With PBEsol ΔSCF on r²SCAN+rVV10 geometries, we obtain for a surface Mo atom (bonded to O and 10 Mo, and to O of the adsorbate; 1.2 Å below the adsorbate-free surface's top heavy atom; one of 2 alike) beside reacted hexafluoroacetylacetone (enol) (split into C5HF6O2 (on Mo) and H (on O)) on Mo(110)-(2×1)-O (θ = 1/2, 3-fold hollow sites) (surface concentration Γ = 0.89 nm⁻²) (remark: its lab check passed, but had no case like this; other products may be lower) a core-level Mo 3d5/2 binding energy (from the Fermi level, calibrated to one measured line) of 228.09 eV and a core-level Mo 3d5/2 binding-energy shift (relative to the substrate's own line) of 0.20 eV.